Calculated properties

[r2SCAN on HSE06 geometries] rock-salt MgO, vacancy–lithium defect pair (VMg–LiMg), charge -1, spin 1, about C2v symmetry, nucleus: Mg with 6 O at 2.03 to 2.15 Å, 2.1 Å from the atom with the most spin, mean of 2 alike (remark: the isotropic part lacks core polarization): ²⁵Mg isotropic hyperfine coupling constant = 1.20 MHz, anisotropic ²⁵Mg hyperfine coupling constant b (A∥ = a + 2b) = -0.10 MHz